r²SCAN shifted to the HSE06 gap run on AgCrZrS4 (Imma) finished: RI (long-wavelength limit) = 2.97, ε_inf = 8.80, refractive index at 589 nm = 3.54, static electronic birefringence = 0.038, optical anisotropy Δn (589 nm) = 0.148, E_onset (direct absorption, α = 1/μm) = 1.50 eV
r²SCAN shifted to the HSE06 gap run on SrEu2(PO4)2 (#166) finished: RI (long-wavelength limit) = 1.78, ε_inf = 3.18, refractive index at 589 nm = 1.81, static electronic birefringence = 0.016, optical anisotropy Δn (589 nm) = 0.024, Abbe number = 31
r²SCAN+rVV10 shifted to the HSE06 gap run on DyHoCBr2 (#156) finished: RI (long-wavelength limit) = 2.64, ε_inf = 6.96, refractive index at 589 nm = 2.46, static electronic birefringence = 0.331, optical anisotropy Δn (589 nm) = 0.183, E_onset (direct absorption, α = 1/μm) = 1.56 eV
r²SCAN+rVV10 shifted to the HSE06 gap run on CuGaF6 (#12) finished: RI (long-wavelength limit) = 1.67, ε_inf = 2.78, refractive index at 589 nm = 1.72, static electronic birefringence = 0.140, optical anisotropy Δn (589 nm) = 0.163, Abbe number = 17
r²SCAN shifted to the HSE06 gap run on LiPb2B5O10 (P21/m) finished: RI (long-wavelength limit) = 1.83, ε_inf = 3.34, refractive index at 589 nm = 1.86, static electronic birefringence = 0.025, optical anisotropy Δn (589 nm) = 0.027, Abbe number = 37
r²SCAN+U shifted to the HSE06 gap run on Pr3Mn2Sb3O14 (#166) finished: RI (long-wavelength limit) = 1.98, ε_inf = 3.91, refractive index at 589 nm = 2.02, static electronic birefringence = 0.013, optical anisotropy Δn (589 nm) = 0.015, E_onset (direct absorption, α = 1/μm) = 3.34 eV
r²SCAN shifted to the HSE06 gap run on Na2GeS3 (P21/c) finished: RI (long-wavelength limit) = 2.06, ε_inf = 4.25, refractive index at 589 nm = 2.14, static electronic birefringence = 0.050, optical anisotropy Δn (589 nm) = 0.051, Abbe number = 17
r²SCAN shifted to the HSE06 gap run on Cs3TcF7 (#127) finished: RI (long-wavelength limit) = 1.55, ε_inf = 2.40, refractive index at 589 nm = 1.56, static electronic birefringence = 0.006, optical anisotropy Δn (589 nm) = 0.006, Abbe number = 65